one excess H2O in molecular or dissociated (2 OH) form in a-InGaZnO (In/Ga/Zn = 1/4/1), at a site beside a void where it rests at charge 0 as two hydroxyls, with O bonded to Ga at 1.97 Å, In at 2.19 Å, and O bonded to Ga at 1.97 Å, Ga at 2.04 Å, Zn at 2.44 Å, Fermi level at the conduction band minimum, against water vapour / HISS (remark: a learned potential made the glass; not checked against measurements, and a related check on crystals missed; without dispersion; one site in one model; includes a lasting rearrangement of the glass) / E$_{form}$, charge state 0: -0.57 eV
amorphous SiO$_2$ after drying, with 1.4 free OH/nm² and exposed, strained Si centers, C atom (in CHO2; bonded to H and 2 O) of reacted HCOOH (split into CHO2 (on Si) and H (on O)), 0.69 nm⁻² coverage / PBEsol ΔSCF on r2SCAN+rVV10 geometries (remark: not checked against measurements; one small patch, and a learned potential made the glass; the surface is metastable, as it has a lower form; other products may be lower; less sure, as electrons probably drifted into a level that the hole pulls down) / C 1s core-level shift relative to C bonded to H and 2 O in gas-phase HCOOH: -0.26 eV
perovskite-type BaTiO$_3$ in which tin replaces 6 of the titanium atoms in 8 formula units, single SQS cell, stress σ = 0, SG P4mm, pseudocubic setting with a ≤ b ≤ c / r2SCAN+rVV10 (remark: not checked against measurements; includes local shifts around the defects) / average Ti polar off-centering along a: 0.000 angstrom / mean Ti polar displacement along the b axis: 0.000 angstrom / mean polar displacement Δ_Ti along c: 0.150 angstrom / ionic polarisation using formal charges: 6.2 μC cm⁻²
(111)-oriented polar orthorhombic Hf$_{0.5}$Zr$_{0.5}$O$_2$ (space group Pca2_1) between short-circuited (0001)-oriented ruthenium electrodes, 6 cation planes thick, ordered alloy, hcp Ru strained to fit the film, abrupt single-domain model, polarization counted from cubic fluorite, with Ta in place of all the outermost cations and 1/2 O added for each outermost cation at its top interface, at the top electrode / RPBE on r2SCAN+rVV10 geometries (remark: the same calculation in r2SCAN+rVV10 missed its lab check; includes any change in the interface's bonding) / electron barrier change ΔΦ$_n$ upon polarization switching (away from the electrode minus toward it): -0.08 eV